First-principles data

PtPd$_{2}$Bi$_{3}$(11$\bar{2}$0) in R$\bar{3}$c, film thickness 3.7 Å; PBE (remark: doubtful); near-Fermi-level density of states (DOS, window half-width ≈ 0.2 eV) 0.688 states/eV per atom
Ti, (10$\bar{1}$0)-oriented slab, approximately 13 Å thick, with Nb on the outermost Ti sites; WC; near-Fermi-level density of states (DOS, window half-width ≈ 0.2 eV) 1.380 states/eV per atom
ZrTe2 in P-3m1, sheet, 1 layer; PBE; near-Fermi-level density of states (DOS, window half-width ≈ 0.2 eV) 0.335 states/eV per atom
TaWMo(010) in Fmm2, film thickness 6.8 Å; PBE; near-Fermi-level density of states (DOS, window half-width ≈ 0.2 eV) 0.936 states/eV per atom
tetragonal Pt$_{2}$Si(100), film thickness 11.9 Å; PBEsol; near-Fermi-level density of states (DOS, window half-width ≈ 0.2 eV) 0.390 states/eV per atom
NbCrN(100) in P4/nmm, film thickness 4.5 Å; LDA (remark: doubtful); near-Fermi-level density of states (DOS, window half-width ≈ 0.2 eV) 0.866 states/eV per atom
α-ZrSi(100) in Pnma, film thickness 6.9 Å; optB88-vdW; near-Fermi-level density of states (DOS, window half-width ≈ 0.2 eV) 0.603 states/eV per atom
CuAlH$_{4}$(100) in Cmmm, film thickness 8.8 Å; PBE+D3(BJ); near-Fermi-level density of states (DOS, window half-width ≈ 0.2 eV) 0.101 states/eV per atom
CuGaAl in F-43m, (110) surface, 10.1 Å film; LDA (remark: doubtful); near-Fermi-level density of states (DOS, window half-width ≈ 0.2 eV) 0.284 states/eV per atom
rock-salt ScS in Fm-3m, (001) surface, 10.3 Å film; PBE; near-Fermi-level density of states (DOS, window half-width ≈ 0.2 eV) 0.640 states/eV per atom
In in I4/mmm, (101) surface, 16.6 Å film; PBEsol; near-Fermi-level density of states (DOS, window half-width ≈ 0.2 eV) 0.508 states/eV per atom
WGeSi(110) in I4mm, film thickness 7.0 Å; PBE; near-Fermi-level density of states (DOS, window half-width ≈ 0.2 eV) 0.659 states/eV per atom